DFT results

titanium dioxide (No. 227) (at 4.5 GPa) was studied in GW (G0W0@PBE), where its computed minimum vertical band gap equals 5.752 eV. Experimentally, TiO2 (anatase, I41/amd) at ambient pressure has a smallest direct gap of 3.5 eV.
MoSeTe (No. 187) ((0001) in-plane biaxial strain of -1%) was studied in B3LYP, where its computed minimum vertical band gap equals 1.468 eV.
In4SSe3 (No. 156) was studied in HSE06, where its computed minimum vertical band gap equals 1.185 eV.
Within r2SCAN, 2H-SnS2 (P-3m1) is found to have a computed minimum vertical band gap of 2.179 eV. In experiments on SnS2 (P-3m1), the smallest direct gap is 2.88 eV (CdI2 type (C6), direct transition, optical absorption).